First-principles data

Task: estimate the PBEsol result for the (101) surface of La4PdNi (P4/mcc) (9.5 Å film).
Answer: density of states within about 0.2 eV of the Fermi level 1.289 states/eV per atom

Q: What does PET-MAD-S 1.6 (machine-learned potential) give for BaScAuTe₃ (Cmcm)?
A: The formation energy is -1.34 eV/atom.

Q: What does HISS give for a (110) slab of Li₈Pb₃ (C2/m) (film 8.1 angstroms in thickness)?
A: The theoretical band gap is 0.00 eV.

Q: What does HSE06 give for the (100) surface of Pd5Cu2Sb (I4/mmm) (10.1 Å film)?
A: The density of states within about 0.2 eV of the Fermi level is 0.283 states/eV per atom.

Q: What does HISS give for the (100) surface of ZrRhCuSi2 (I-4m2) (3.7 Å film)?
A: The theoretical band gap is 0.00 eV.

Q: What does HSE06+D3(BJ) give for an aluminum-for-germanium substitution (Al_Ge) (next to 2 S and 4 Se) in ordered Sn₀.₅Ge₀.₅S₀.₂₅Se₁.₇₅ (Pm) (1 out of 4)?
A: The theoretical widest gap near the Fermi level is 0.270 eV and the theoretical gap between filled and empty levels is 0.000 eV.

Q: What does rev-vdW-DF2 give for Ga₃Al₃N₅Sb (P3m1)?
A: The density of states within about 0.4 eV of the Fermi level is 0.103 states/eV per atom.

Task: estimate the r2SCAN result for Mg12CSe11 (Cc) (middle pair) (remark: doubtful: the cells may be in different spin or electronic states, so their differences needn't come from the stated change).
Answer: interaction energy of the pair (negative for attraction) -0.760 eV

Task: estimate the r2SCAN+D3(BJ) result for a 2D sheet of ordered MoSSe₀.₅Te₀.₅ (Pm) (2-layer slab).
Answer: electron effective mass 0.57 m_e

Q: What does PBEsol give for Sr5Ca2 (C2/c)?
A: The density of states within about 0.4 eV of the Fermi level is 1.564 states/eV per atom.

Task: estimate the r2SCAN result for Cd substituting for Cu in 2H-YCuO2 (P63/mmc) (1 in 8).
Answer: lattice constant a 3.520 Å, lattice constant c 11.60 Å, mean distance from the doped site to its 2 nearest neighbours 2.145 Å and change in volume per atom 1.379 %

Q: What does r2SCAN give for a rhenium-for-niobium substitution (Re_Nb) in L12 NbRu₃ (1 out of 8)?
A: The density of states within about 0.4 eV of the Fermi level is 0.997 states/eV per atom.

Task: estimate the HSE06 result for Sb substituting for C in trigonal silver fulminate (AgNCO) (R-3) (1 in 6) (remark: doubtful: a hybrid seldom loses a moment, so this one has probably kept a false state from its start).
Answer: theoretical widest gap near the Fermi level 1.065 eV, theoretical gap between filled and empty levels 0.000 eV, net spin moment of the cell 0.000 μB and largest spin moment on one atom 0.001 μB

Task: estimate the r2SCAN result for a (100) slab of SrCuRhSb₂ (P4/nmm) (film 6.8 angstroms in thickness).
Answer: surface energy 0.80 J/m2

Task: estimate the r2SCAN+D3(BJ)-ATM result for a silicon-for-titanium substitution (Si_Ti) in Ruddlesden–Popper Sr₃Ti₂O₇ (I4/mmm) (1 out of 8).
Answer: substitution energy 1.90 eV

Q: What does optB88-vdW give for a neutral silver vacancy (V_Ag) in ScZrIrAg (F4̄3m) (32-atom supercell)?
A: The density of states within about 0.4 eV of the Fermi level is 0.791 states/eV per atom.